DFT results

According to B3LYP-D4/C-PCM, the second intermediate in the aqueous cleavage of the Ti-O bond of Ti(OH)F2-OTi(OH)3 (a cluster model of TiO2) by HF with H3O⁺ (3 further explicit waters, etchant at 1 mol/L, its parts already together, a path on which the metal first binds the new group; at this point: with the bond whole and a new group other than water on the metal) has a Ti–O distance to the leaving group of 2.053 Å.
At the B3LYP-D4/C-PCM level, the first transition state in the aqueous cleavage of the Ti-O bond of TiF3-OSi(OH)3 (a cluster model of a silicate of Ti) by HF (3 further explicit waters, etchant at 1 mol/L, a path on which the metal first binds the new group; at this point: Ti-F forms and H transfer) shows a Ti–O distance to the leaving group of 1.812 Å, a modulus of the imaginary frequency ω_i of 82 cm-1, a Ti···F distance for the bond being formed of 2.946 Å and an entering group–reaction centre–leaving group angle of 73 deg.
At the B3LYP-D4/C-PCM level, the second transition state in the aqueous cleavage of the Ti-O bond of Ti(OH)3-OTi(OH)3 (a cluster model of TiO2) by HCl (3 further explicit waters, etchant at 1 mol/L, its parts already together, a path on which the metal first binds the new group; at this point: Ti-O breaks) shows a Ti–O distance to the leaving group of 2.866 Å and a modulus of the imaginary frequency ω_i of 58 cm-1.
At the B3LYP-D4/C-PCM level, the fourth transition state in the aqueous cleavage of the Ti-O bond of Ti(OH)3-OTi(OH)3 (a cluster model of TiO2) by HO2⁻ (keeping its O-O bond) (3 further explicit waters, etchant at 1 mol/L, a path on which the metal first binds the new group; at this point: Ti-O breaks) shows a Ti–O distance to the leaving group of 2.769 Å and a modulus of the imaginary frequency ω_i of 76 cm-1.
According to ωB97X-D3(BJ), Ti(OH)3Cl + H2O → Ti(OH)4 + HCl (gas-phase protonolysis) has a d(Ti–O) of the new bond in the first product of 1.80 Å, a Ti–O Mayer bond order in the first product (new bond) of 1.05, a Hirshfeld partial charge on the Ti atom of the first product of 0.70 e, a length of the newly formed H–Cl bond in the second product of 1.28 Å and a Mayer bond index for the H-Cl bond formed in the second product of 0.99.